CrI2 (C2/m)
functional: r2SCAN+U+rVV10 shifted to the HSE06 gap
calculated onset–gap separation (E_onset − E_gap): 0.12 eV
threshold energy for direct absorption of 10 per micrometer: 3.80 eV
α_dir(589 nm): 0.00 per μm
photovoltaic efficiency limit of a 0.5 μm film from direct optical transitions: 9.9 %